amorphous InGaZnO4 with 6.9 OH per nm², surface O atom (bonded to Ga and In; accepting an H bond from N; 0.4 Å below the adsorbate-free surface's top heavy atom) beside reacted SiH2(NEt2)2 (turned into C8H23N2Si (with H from the slab, on Ga and O)), coverage 0.43 per nm² by r2SCAN on r2SCAN+rVV10 geometries (remark: one small patch, and a learned potential made the glass; the surface is metastable, as it has a lower form; other products may be lower) → Bader charge of O (ground state) -1.25 e, Bader charge of O (with the core hole, counting its charge) -0.77 e
OH-terminated amorphous Al2O3 (7.2 OH nm⁻²), surface O atom (bonded to Al, and to W of the adsorbate; 0.5 Å below the adsorbate-free surface's top heavy atom) beside the adsorbed product of the step O-H* + WF6 → O-WF5* + HF, at a coverage of 0.90/nm² by r2SCAN on r2SCAN+rVV10 geometries (remark: one small patch, and a learned potential made the glass; the surface is metastable, as it has a lower form; the product may have lower forms) → Bader charge of O (ground state) -1.11 e, Bader charge of O (with the core hole, counting its charge) -0.70 e